First-principles data

DFT (PBE) gives InAl3O6 (R3) a lattice constant a of 4.998 Å and a lattice constant c of 13.44 Å.

PBE+D3(BJ) gives trigonal Hf<sub>3</sub>S<sub>5</sub>Se (P3m1, #156) a lattice constant a of 3.623 Å and a lattice constant c of 17.42 Å.